First-principles data

an O vacancy with added 2 F near the interface of monoclinic HfO2(001) on amorphous SiO2 (0.8 Å into the monoclinic HfO2 from interface 2) was studied in r²SCAN (remark: one site in one model; a lower state of another sort isn't counted; not checked against measurements), where its binding energy (positive if bound) relative to 2 separate atoms of interstitial F 3.4 Å into the monoclinic HfO2 (Fermi level at the VBM of monoclinic HfO2) equals 6.00 eV and its binding energy (positive if bound) relative to 2 separate atoms of interstitial F 3.4 Å into the monoclinic HfO2 (Fermi level at mid-gap of monoclinic HfO2) equals 6.00 eV.